DFT results

monoclinic Ni<sub>10</sub>PtFe [C2/m], ε_[010] = -1.6%, uniaxial
functional: HISS
volume per atom: 12 Å³/atom